Computed values

transition-state theory on rev-vdW-DF2//r2SCAN+rVV10 predicts that the reaction Ru(PhEt)(Et-chd) → Ru(PhEt)* + Et-chd (Ru(PhEt)(Et-chd) = (1-ethyl-1,4-cyclohexadiene)(ethylbenzene)ruthenium) on amorphous Si3N4 with 4.3 NH2 and 4.3 NH per nm² (1.16 nm² cell, gas at 10 Pa) (remark: not checked against measurements; its edge-sharing tetrahedra may be unusually reactive; one patch of a glass that a learned potential made; the slab has a lower form) has an E$_a$ for desorption of the gaseous product (Arrhenius, 250 °C) of 0.38 eV and a log10 of the desorption rate constant of the gaseous product in s⁻¹ at 250 °C of 12.7.
transition-state theory on ωB97M-V//r2SCAN+rVV10 gives the reaction [C4H9S]* + Hf(NMe2)4 → NMe2* + [C4H9S]Hf(NMe2)3 (Hf(NMe2)4 = tetrakis(dimethylamido)hafnium) at a full inhibitor layer of butanethiol (bound by BuSH + OH* → C4H9S* + H2O; 3.0 per nm²) on hydroxylated m-ZrO$_2$($\bar{1}$11) with 4.5 bridging OH/nm² (lateral cell area 1.33 nm², under 10 Pa of gas) (remark: not checked against measurements; in the adsorbed product the ligand only bridges to the surface; with estimated vibrations) an E$_a$ for desorption of the gaseous product (Arrhenius, 250 °C) of 1.68 eV and a log10 of the desorption rate constant of the gaseous product in s⁻¹ at 250 °C of 8.3.
transition-state theory on optB88-vdW//r2SCAN+rVV10 predicts that the reaction C5H13O3Si* + H* → C5H14O3Si at a full inhibitor layer of trimethoxy(propyl)silane (bound by Si(nPr)(OMe)3 + H* → SiC5H13O2* + CH4O; 1.6 per nm²) on amorphous Ta$_2$O$_5$ surface with an OH density of 4.7 nm⁻² (1.27 nm² supercell) (remark: r2SCAN+rVV10 missed its lab check on layers' densities and losses; one patch of a glass that a learned potential made; other bonds change too; the slab has a lower form) has an E$_a$ for desorption of the gaseous product (Arrhenius, 250 °C) of 1.92 eV and a log10 of the desorption rate constant of the gaseous product in s⁻¹ at 250 °C of 2.7.
transition-state theory on ωB97M-V//r2SCAN+rVV10 predicts that the reaction O-H* + Si2Cl6 → O-Si(SiCl3)Cl2* + HCl on amorphous SiO2 with 4.1 OH per nm² (1.45 nm² cell, gas at 10 Pa) (remark: not checked against measurements; one patch of a glass that a learned potential made; the slab has a lower form) has an E$_a$ for desorption of the gaseous product (Arrhenius, 250 °C) of 0.25 eV and a log10 of the desorption rate constant of the gaseous product in s⁻¹ at 250 °C of 12.8.
transition-state theory on HSE06-D3(BJ)//r2SCAN+rVV10 predicts that the reaction OH* + aniline → NHPh* + H2O on Si0.5Ge0.5(100), with OH on each dimer's Si and H on its Ge, on alternate sides of the row (lateral cell area 1.22 nm², under 10 Pa of gas) (remark: not checked against measurements; one random arrangement of the alloy; with estimated vibrations) has an E$_a$ for desorption of the gaseous product (Arrhenius, 250 °C) of 0.55 eV and a log10 of the desorption rate constant of the gaseous product in s⁻¹ at 250 °C of 11.1.
transition-state theory on HSE06-D3(BJ)//r2SCAN+rVV10 gives the reaction [C6H6N]* + MoO2Cl2 → Cl* + [C6H6N]MoO2Cl at a full inhibitor layer of aniline (bound by aniline + OH* → C6H6N* + H2O; 2.7 per nm²), less one molecule per cell, on amorphous TiO$_2$ surface with an OH density of 4.1 nm⁻² (lateral cell area 1.46 nm², under 10 Pa of gas) (remark: not checked against measurements; one patch of a glass that a learned potential made; the separated products may be too high; with estimated vibrations) an E$_a$ for desorption of the gaseous product (Arrhenius, 400 °C) of 1.12 eV and a log10 of the desorption rate constant of the gaseous product in s⁻¹ at 400 °C of 10.5.
transition-state theory on rev-vdW-DF2//r2SCAN+rVV10 predicts that the reaction O-H* + MoF6 → O-MoF5* + HF on Cu2O(100) with 5.6 bridging OH per nm² (a model of copper's native oxide) (1.43 nm² cell, gas at 10 Pa) (remark: not checked against measurements; a structure isn't fully relaxed) has an E$_a$ for desorption of the gaseous product (Arrhenius, 250 °C) of 0.44 eV and a log10 of the desorption rate constant of the gaseous product in s⁻¹ at 250 °C of 10.7.
transition-state theory on optB88-vdW//r2SCAN+rVV10 gives the reaction O-H* + Zr(NMe2)4 → O-Zr(NMe2)3* + HNMe2 (Zr(NMe2)4 = tetrakis(dimethylamido)zirconium) on amorphous HfO$_2$ surface with an OH density of 6.7 nm⁻² (lateral cell area 1.19 nm², under 10 Pa of gas) (remark: not checked against measurements; an upper limit; one patch of a glass that a learned potential made; with estimated vibrations) an E$_a$ for desorption of the gaseous product (Arrhenius, 250 °C) of 0.94 eV and a log10 of the desorption rate constant of the gaseous product in s⁻¹ at 250 °C of 10.2.
transition-state theory on rev-vdW-DF2//r2SCAN+rVV10 gives the reaction C3H9Si* + H2O → C3H10OSi + H* at a full inhibitor layer of chlorotrimethylsilane (bound by SiMe3Cl → SiC3H9* + Cl*; 2.0 per nm²) on bare W(110) (1.48 nm² cell, gas at 10 Pa) (remark: r2SCAN+rVV10 missed its lab check on layers' densities and losses; with estimated vibrations) an E$_a$ for desorption of the gaseous product (Arrhenius, 250 °C) of 1.07 eV and a log10 of the desorption rate constant of the gaseous product in s⁻¹ at 250 °C of 10.3.
transition-state theory on rev-vdW-DF2//r2SCAN+rVV10 predicts that the reaction O-H* + SiMe3(NMe2) → O-SiMe3* + HNMe2 (SiMe3(NMe2) = (dimethylamino)trimethylsilane) on disordered RuO$_2$/Ru(0001) with 3.8 OH nm⁻², a stand-in for ruthenium's native oxide (lateral cell area 1.57 nm², under 10 Pa of gas) (remark: not checked against measurements; its electronic state is in doubt; one patch of a glass that a learned potential made; other bonds change too; with estimated vibrations) has an E$_a$ for desorption of the gaseous product (Arrhenius, 250 °C) of 1.20 eV and a log10 of the desorption rate constant of the gaseous product in s⁻¹ at 250 °C of 6.9.
transition-state theory on r2SCAN+rVV10 gives the reaction C11H19O2* + H* → Hthd at a full inhibitor layer of 2,2,6,6-tetramethyl-3,5-heptanedione (enol) (bound by Hthd + OH* → C11H19O2* + H2O; 1.8 per nm²) on amorphous Al$_2$O$_3$ surface with an OH density of 7.2 nm⁻² (1.11 nm² supercell) (remark: this method missed its lab check on layers' densities and losses; one patch of a glass that a learned potential made; the slab has a lower form) an E$_a$ for desorption of the gaseous product (Arrhenius, 250 °C) of 1.30 eV, a log10 of the frequency factor for desorption of the gaseous product in s⁻¹ at 250 °C of 18.4 and a log10 of the desorption rate constant of the gaseous product in s⁻¹ at 250 °C of 5.9.
transition-state theory on r2SCAN+rVV10 predicts that the reaction [C4H10O3P]H* + Hf(NEtMe)4 → [C4H10O3P]Hf(NEtMe)3* + HNEtMe (Hf(NEtMe)4 = tetrakis(ethylmethylamido)hafnium) at a full inhibitor layer of butylphosphonic acid (bound by BuPO3H2 → PC4H10O3* + ½ H2; 5.7 per nm²), less one molecule per cell, on bare Ru(0001) (1.57 nm² cell, gas at 10 Pa) (remark: not checked against measurements; a chelated product may be lower; a product has no bond to the surface, and might desorb; the reference layer relaxed to a lower form; the separated products may be too high; with estimated vibrations) has an E$_a$ for desorption of the gaseous product (Arrhenius, 250 °C) of 0.95 eV, a log10 of the frequency factor for desorption of the gaseous product in s⁻¹ at 250 °C of 16.1 and a log10 of the desorption rate constant of the gaseous product in s⁻¹ at 250 °C of 7.0.
transition-state theory on r2SCAN+rVV10 predicts that the reaction C6H9* + H2 → hexyne + H* at a full inhibitor layer of 3-hexyne (bound by hexyne → C6H9* + ½ H2; 3.3 per nm²) on bare Mo(110) (1.54 nm² cell, gas at 10 Pa) (remark: this method missed its lab check on layers' densities and losses; the reference surface relaxed to a lower form) has an E$_a$ for desorption of the gaseous product (Arrhenius, 250 °C) of 3.00 eV, a log10 of the frequency factor for desorption of the gaseous product in s⁻¹ at 250 °C of 20.5 and a log10 of the desorption rate constant of the gaseous product in s⁻¹ at 250 °C of -8.4.
transition-state theory on r2SCAN+rVV10 predicts that the reaction [C6H5S]* + HfCp(NMe2)3 → NMe2* + [C6H5S]Hf(C5H5)(NMe2)2 (HfCp(NMe2)3 = (cyclopentadienyl)tris(dimethylamido)hafnium) at a full inhibitor layer of benzenethiol (bound by PhSH → C6H5S* + ½ H2; 5.4 per nm²), less one molecule per cell, on Cu(111) (clean surface) (lateral cell area 1.48 nm², under 10 Pa of gas) (remark: not checked against measurements; a surface atom is drawn up, over an unknown barrier; the separated products may be too high; with estimated vibrations) has an E$_a$ for desorption of the gaseous product (Arrhenius, 250 °C) of 1.30 eV, a log10 of the frequency factor for desorption of the gaseous product in s⁻¹ at 250 °C of 18.2 and a log10 of the desorption rate constant of the gaseous product in s⁻¹ at 250 °C of 5.6.
transition-state theory on optB88-vdW//r2SCAN+rVV10 gives the reaction Ru(tmm)(CO)3 → Ru(tmm)(CO)2* + CO (Ru(tmm)(CO)3 = tricarbonyl(trimethylenemethane)ruthenium) at a full inhibitor layer of (dimethylamino)trimethylsilane (bound by SiMe3(NMe2) + H* → SiC3H9* + C2H7N; 2.7 per nm²), less one molecule per cell, on amorphous WO3 with 4.1 OH per nm² (a model of tungsten's native oxide) (1.46 nm² cell, gas at 10 Pa) (remark: not checked against measurements; one patch of a glass that a learned potential made; with estimated vibrations) an E$_a$ for desorption of the gaseous product (Arrhenius, 250 °C) of 0.23 eV and a log10 of the desorption rate constant of the gaseous product in s⁻¹ at 250 °C of 11.9.
transition-state theory on r2SCAN+rVV10 gives the reaction Ru(tmm)(CO)3 → Ru(tmm)(CO)2* + CO (Ru(tmm)(CO)3 = tricarbonyl(trimethylenemethane)ruthenium) on amorphous Si2N2O with 1.7 NH2, 3.4 OH and 3.4 NH per nm² (1.18 nm² cell, gas at 10 Pa) (remark: not checked against measurements; its edge-sharing tetrahedra may be unusually reactive; one patch of a glass that a learned potential made; the slab has a lower form; with estimated vibrations) an E$_a$ for desorption of the gaseous product (Arrhenius, 250 °C) of 0.21 eV, a log10 of the frequency factor for desorption of the gaseous product in s⁻¹ at 250 °C of 13.4 and a log10 of the desorption rate constant of the gaseous product in s⁻¹ at 250 °C of 11.3.